Simulation summary

Calculations on a surface O atom (bonded to H and Si, and to B of the adsorbate; donating an H bond to O; 0.1 Å below the adsorbate-free surface's top heavy atom) beside intact adsorbed BCl3 on α-quartz SiO2(10-10) with 7.6 vicinal ≡Si-OH per nm² (adsorbed at a surface density of 0.76 × 10¹⁴ per cm²) with HSE06 ΔSCF on r2SCAN+rVV10 geometries (remark: its lab check passed, but had no case like this) yield an E_B(O 1s) (adsorbate-free surface E_vac = 0, calibrated to one experimental line) of 539.67 eV and an O 1s CLS relative to the substrate component of 1.58 eV.
Calculations on an O atom (in C6H14O3V; bonded to V; accepting an H bond from O) of the adsorbed product of the step O-H* + VO(OiPr)3 → O-VO(OiPr)2* + iPrOH on hydroxylated α-Al2O3(0001) surface with 15.3 bridging OH groups per nm² (adsorbed at a surface density of 0.73 × 10¹⁴ per cm²) with r2SCAN ΔSCF on r2SCAN+rVV10 geometries (remark: its lab check passed, but had no case like this; the product may have lower forms; less sure, as electrons probably drifted into a level that the hole pulls down) yield an E_B(O 1s) (adsorbate-free surface E_vac = 0, calibrated to one experimental line) of 535.23 eV, an O 1s CLS relative to the substrate component of 0.99 eV and a relaxation contribution to the O 1s chemical shift with respect to the substrate peak of -1.01 eV.
With HSE06 ΔSCF on r2SCAN+rVV10 geometries, we obtain for an O atom (bonded to H and C, and to Hf of the surface) of intact adsorbed MeOH on hydroxylated (-111) surface of monoclinic HfO2 (2.3 terminal OH/nm², 2.3 bridging OH/nm², 2.3 H2O/nm²) (adsorbed at a surface density of 0.76 × 10¹⁴ per cm²) (remark: its lab check passed, but had no case like this) an E_B(O 1s) (adsorbate-free surface E_vac = 0, calibrated to one experimental line) of 538.69 eV and an O 1s CLS relative to the substrate component of 3.96 eV.